compound & symmetry & method & result \\
\hline
BaPtSn$_4$ & Cmcm, orthorhombic & r2SCAN meta-GGA & mean Bader basin volume (Ba) 26.6 Å³; mean Bader basin volume (Pt) 25.6 Å³; mean Bader basin volume (Sn) 27.1 Å³ \\
LiCu3MnSe4 & P-43m & r2SCAN meta-GGA & mean Bader basin volume (Li) 3.8 Å³; mean Bader basin volume (Cu) 14.8 Å³; mean Bader basin volume (Mn) 11.6 Å³; mean Bader basin volume (Se) 30.7 Å³ \\
Cu$_2$Sc$_8$Zn & C2/m, monoclinic & r2SCAN meta-GGA & mean Bader basin volume (Sc) 18.2 Å³; mean Bader basin volume (Cu) 25.2 Å³; mean Bader basin volume (Zn) 30.9 Å³ \\
AgOSc$_3$ & Cmcm, orthorhombic & r2SCAN meta-GGA & mean Bader basin volume (Sc) 13.0 Å³; mean Bader basin volume (Ag) 32.9 Å³; mean Bader basin volume (O) 12.8 Å³ \\
NaNdO$_{12}$P$_4$ & P2$_1$/c, monoclinic & r2SCAN meta-GGA & mean Bader basin volume (Na) 9.1 Å³; mean Bader basin volume (Nd) 16.2 Å³; mean Bader basin volume (P) 2.8 Å³; mean Bader basin volume (O) 16.1 Å³ \\
Ag$_2$O$_5$Si$_2$ & Pbcn, orthorhombic & r2SCAN meta-GGA & mean Bader basin volume (Ag) 18.8 Å³; mean Bader basin volume (Si) 2.8 Å³; mean Bader basin volume (O) 16.3 Å³ \\
vacancy-ordered double perovskite Rb2PtBr6 & Fm-3m & r2SCAN+rVV10 & mean Bader basin volume (Rb) 27.6 Å³; mean Bader basin volume (Pt) 15.9 Å³; mean Bader basin volume (Br) 34.3 Å³ \\
ScAsO$_4$·H$_2$O & P$\bar{1}$, triclinic & r2SCAN meta-GGA & mean Bader basin volume (Sc) 8.5 Å³; mean Bader basin volume (H) 1.7 Å³; mean Bader basin volume (As) 7.6 Å³; mean Bader basin volume (O) 16.2 Å³ \\
Sm2Sn2O7 & Fd-3m & r2SCAN meta-GGA & mean Bader basin volume (Sm) 15.2 Å³; mean Bader basin volume (Sn) 10.1 Å³; mean Bader basin volume (O) 13.6 Å³ \\
N$_7$NaP$_4$ & C2/c, monoclinic & r2SCAN meta-GGA & mean Bader basin volume (Na) 8.7 Å³; mean Bader basin volume (P) 3.4 Å³; mean Bader basin volume (N) 15.7 Å³ \\
TlAuThTe3 & Cmcm & r2SCAN+rVV10 & mean Bader basin volume (Tl) 30.3 Å³; mean Bader basin volume (Au) 25.7 Å³; mean Bader basin volume (Th) 23.1 Å³; mean Bader basin volume (Te) 37.7 Å³ \\
Ag$_8$Cu$_2$In & C2/m, monoclinic & r2SCAN meta-GGA & mean Bader basin volume (Cu) 13.2 Å³; mean Bader basin volume (Ag) 17.4 Å³; mean Bader basin volume (In) 17.9 Å³ \\
La3MgFe8 & R3m & r2SCAN meta-GGA & mean Bader basin volume (La) 20.9 Å³; mean Bader basin volume (Mg) 6.5 Å³; mean Bader basin volume (Fe) 16.9 Å³ \\
Cr$_2$FeO$_8$Tl & C2/m, monoclinic & r2SCAN+U & mean Bader basin volume (Tl) 28.8 Å³; mean Bader basin volume (Fe) 7.4 Å³; mean Bader basin volume (Cr) 7.3 Å³; mean Bader basin volume (O) 16.2 Å³ \\
MgSn2F6 & P21/c & r2SCAN meta-GGA & mean Bader basin volume (Mg) 4.4 Å³; mean Bader basin volume (Sn) 27.1 Å³; mean Bader basin volume (F) 16.3 Å³ \\
Bi$_2$MnNiO$_6$ & R3, rhombohedral & r2SCAN+U & mean Bader basin volume (Bi) 17.0 Å³; mean Bader basin volume (Ni) 8.4 Å³; mean Bader basin volume (Mn) 6.7 Å³; mean Bader basin volume (O) 11.5 Å³ \\
PuPd5Al2 & I4/mmm & r2SCAN meta-GGA & mean Bader basin volume (Pu) 18.6 Å³; mean Bader basin volume (Pd) 19.7 Å³; mean Bader basin volume (Al) 5.8 Å³ \\
HgSO4 & Pmn21 & r2SCAN meta-GGA & mean Bader basin volume (Hg) 17.9 Å³; mean Bader basin volume (S) 3.5 Å³; mean Bader basin volume (O) 13.9 Å³ \\
Fe$_{12}$P$_7$Tm$_2$ & P$\bar{6}$, hexagonal & r2SCAN meta-GGA & mean Bader basin volume (Tm) 13.4 Å³; mean Bader basin volume (Fe) 10.5 Å³; mean Bader basin volume (P) 15.2 Å³ \\
Ba3PdPt & C2/m & r2SCAN meta-GGA & mean Bader basin volume (Ba) 37.1 Å³; mean Bader basin volume (Pd) 39.9 Å³; mean Bader basin volume (Pt) 41.6 Å³ \\
Ge$_5$V$_6$ & Ibam, orthorhombic & r2SCAN meta-GGA & mean Bader basin volume (V) 11.0 Å³; mean Bader basin volume (Ge) 18.2 Å³ \\
AlBa$_2$Mg$_6$Zn & R$\bar{3}$m, rhombohedral & r2SCAN meta-GGA & mean Bader basin volume (Ba) 34.9 Å³; mean Bader basin volume (Mg) 15.0 Å³; mean Bader basin volume (Zn) 61.8 Å³; mean Bader basin volume (Al) 71.0 Å³ \\
TiPt8Zn2 & C2/m & r2SCAN meta-GGA & mean Bader basin volume (Ti) 8.7 Å³; mean Bader basin volume (Pt) 16.9 Å³; mean Bader basin volume (Zn) 10.2 Å³ \\
Li$_2$Pt$_3$S$_4$ & P2$_1$/c, monoclinic & r2SCAN meta-GGA & mean Bader basin volume (Li) 3.4 Å³; mean Bader basin volume (Pt) 20.3 Å³; mean Bader basin volume (S) 19.7 Å³ \\